{"formula": "PbPt₆Ta", "sg": "Amm2, No. 38", "xc": "EAM (force field)", "remark": "doubtful: it relaxed to a cell whose proportions differ from the given one's by over 8%", "ω_max(Γ) of the simulation cell [1/cm]": 169.8, "total energy with respect to the P4/mmm-ordered phase [meV atom⁻¹]": -25.38}
{"formula": "Ni₂Rh₄TaW", "sg": "C2, No. 5", "xc": "PET-OMat-S (machine-learned potential)", "ω_max(Γ) of the simulation cell [1/cm]": 269.4, "total energy with respect to the Amm2-ordered phase [meV atom⁻¹]": 1.682}
{"formula": "Co₂FeSi", "sg": "P4₂/mmc, No. 131", "xc": "SevenNet-l3i5 (machine-learned potential)", "ω_max(Γ) of the simulation cell [1/cm]": 351.9, "total energy with respect to the Fm-3m-ordered phase [meV atom⁻¹]": 96.89}
{"formula": "Na₂Se₄SnZn", "sg": "Fmm2, No. 42", "xc": "MACE-MPA-0 (machine-learned potential)", "ω_max(Γ) of the simulation cell [1/cm]": 240.9, "ΔE relative to the I-42m ordered structure (100% unlike pairs) [meV atom⁻¹]": 13.88}
{"formula": "AlGaNb₂Zr₂", "sg": "I4mm, No. 107", "xc": "MACE-MPA-0 (machine-learned potential)", "ω_max(Γ) of the simulation cell [1/cm]": 265.2, "total energy with respect to the P4/nmm-ordered phase [meV atom⁻¹]": 0.634}
{"formula": "CrCs₂F₄", "sg": "I4/mmm, No. 139", "xc": "HSEsol", "remark": "not the ground state", "ω_max(Γ) of the simulation cell [1/cm]": 457.6, "largest atomic spin magnetic moment [Bohr magnetons]": 3.306}
{"formula": "LuNaRhSb", "sg": "P-42m, No. 111", "xc": "PET-MAD-S 1.6 (machine-learned potential)", "ω_max(Γ) of the simulation cell [1/cm]": 282.1, "total energy with respect to the F-43m-ordered phase [meV atom⁻¹]": 85.34}
{"formula": "rock-salt ZnO", "sg": "Fm-3m", "xc": "optB88-vdW", "ω_max(Γ) of the simulation cell [1/cm]": 482.6}